Computed values

We ran HSE on ordered In₀.₅Ga₀.₅As₀.₂₅Sb₀.₇₅ (Amm2, No. 38) and found that its calculated gap between filled and empty levels is 0.021 eV.

When Ti₃Sn₁₂S₁₅P₂Se₁₃ (Cm, No. 8) (large pair separation) is calculated with LDA, the largest spin moment on one atom is 0.006 μB.

We ran vdW-DF-cx on the (100) surface of LaRhNiSnAs (P4/nmm) (6.4 Å film) (remark: doubtful: the cell's symmetry or starting geometry may have kept it from a lower structure) and found that its work function is 3.6 eV.

We ran BEEF-vdW on the v_{Hf}⁰ defect (next to 6 N) in HfNbCN (P3m1, No. 156) (supercell size: 32 atoms, reference: pure elements) (remark: doubtful: it includes the strain energy of another functional's geometry) and found that its formation energy is 3.4 eV.